First-principles data

crystal & symmetry & system & functional & remark & result \\
\hline
clean m-HfO$_{2}$($\bar{1}$11) & - & reaction Hf(CF3COO)2* + CF3COOH(g) → Hf(CF3COO)3* + H* (on O) at a top Hf atom (originally bonded to 6 O), simulation cell with a 1.31 nm² cross-section parallel to the surface & r²SCAN+rVV10 & not checked against measurements; a state may be metastable & energy change on ligand uptake -2.35 eV \\
cubic indium arsenide & F$\bar{4}$3m & substitutional lithium impurity at the indium site, q = -2, defect density 1×10²⁰ cm⁻³, without phonon-carrier scattering & r²SCAN + T-matrix and Boltzmann transport & this method missed its lab check on dopants that give free carriers; the defect's scattering is probably a little low; the change in the bonds probably reaches beyond the atoms calculated; the host's gap nearly or wholly closes in this functional & LTC at room temperature with the defect modelled solely by changes in interatomic force constants 13.0 W/(m·K) \\